DFT results

DFT (PBEsol) predicts that Mo self-diffusion along the Σ9 (221)[1-10] symmetric tilt grain boundary in bcc Mo (remark: the same calculation in r2SCAN missed its lab check) has an E_f(V_Mo) of 0.51 eV and a Mo self-interstitial formation energy of 0.62 eV.